vdW-DF-cx predicts that A15 Nb$_{3}$Rh has a density of electronic states g(E) within roughly 0.4 eV on either side of the Fermi level of 0.920 states/eV per atom.